First-principles data

Calculations on InBi in F-43m with PET-OMat-S (machine-learned potential) yield an average κ_L at 300 K of 5.184 W/mK and a κ_l,avg (300 K, no isotope scattering) of 5.186 W/mK. In experiments on InBi (P4/nmm), the thermal conductivity is 0.011 W/(cm K).
With DFT (PBEsol), we obtain for TiO2 in Pmmn (remark: doubtful; without LO-TO splitting) a maximum zone-center phonon frequency (no LO-TO splitting) of 699 cm^-1. When TiO2 (rutile, P42/mnm) is measured, the highest zone-centre phonon is 826 cm⁻¹ (Raman-active B2g mode).
With MS0, we obtain for IrPS in #198 (uniaxial ε_[001] = +3.6%, ε_⊥ = 0) a ΔE vs. the undeformed cell of 26.45 meV atom⁻¹ and a uniaxial normal stress (compression negative) of 15.26 GPa.
With PBE0, we obtain for ordered AlP₀.₂₅As₀.₇₅ in #115 ((001)-plane biaxial strain: +2%) a computed band gap of 2.70 eV.
Calculations on cesium potassium sodium telluride (CsKNa₂Te₂) in #164 with DFT (PBEsol) (remark: without LO-TO splitting) yield a maximum zone-center phonon frequency (no LO-TO splitting) of 172 cm^-1.
Calculations on CuAl₂AsS₂ in #119 with PET-OMat-S (machine-learned potential) (remark: without LO-TO splitting) yield a maximum zone-center phonon frequency (no LO-TO splitting) of 433 cm^-1.
With DFT (PBEsol), we obtain for Ac₂SeSBr₂ in #115 ((001)-plane biaxial strain: +1%) a lowest optical phonon frequency at Γ (imaginary shown as negative) of 53.29 cm^-1, an average electronic part of the relative permittivity of 5.179, a polarization-averaged long-wavelength refractive index of 2.276 and a signed birefringence (n_ε − n_ω) of -0.120.
Calculations on lanthanum palladium silicide (LaPdSi) in #109 with WC yield an electronic density of states near the Fermi level (within about 0.2 eV) of 0.618 states/eV per atom.
Calculations on Mg₂BeHgZn₂S₆ in #5 with hybrid DFT (HSE06) (remark: doubtful: it includes the strain energy of another functional's geometry) yield a formation energy per atom of -1.03 eV atom⁻¹.
With DFT (PBEsol), we obtain for tantalum tungsten niobium carbide (Ta₂WNbC₄) in #65 a cell volume per atom of 10.8 Å^3/atom.
Calculations on CsAsTe₂ in #160 with PET-MAD-S 1.6+D3(BJ) (machine-learned potential) yield an incompressibility of 31 GPa.
Calculations on BaTe in P63/mmc (at 1.5 GPa) with DFT (PBEsol) yield a static k value of 12.8.
Calculations on intermetallic ZrCr₂ in #227 (keeping the TaCr₂ lattice) with DFT (PBEsol) yield a lowest optical phonon frequency at Γ (imaginary shown as negative) of 212.8 cm^-1.
With DFT (r2SCAN), we obtain for LaCoNiAs2 in I-4m2 (remark: doubtful: it relaxed to a cell whose proportions differ from the given one's by over 8%) a computed band gap of 0.00 eV.
With PET-OMAD-S (machine-learned potential), we obtain for Zr5VN6 in P-3m1 (remark: not the ground state) an elastic stiffness coefficient c44 of 179.8 GPa, a Voigt-Reuss-Hill Poisson ratio ν_VRH of 0.276, a polycrystalline longitudinal elastic wave velocity v_l of 7.625 km/s, a speed of sound (shear waves, polycrystal) of 4.243 km/s and a Debye temperature from elastic constants of 628.5 K.
With r2SCAN+rVV10, we obtain for SnGeTe3 in P-31m an a-axis lattice constant of 7.154 Å, a c lattice constant of 7.166 Å, a crystal density of 6.003 g cm⁻³, a mean nearest-neighbour (NN) spacing of 2.652 Å and an average distance d_avg from Sn to the 6 nearest atoms of 3.085 Å.